At the GGA-PBEsol level, Bi substituting for Ru in RuO2 in Pa-3 (25% Bi) shows a density of states within about 0.4 eV of the Fermi level of 0.590 states/eV per atom.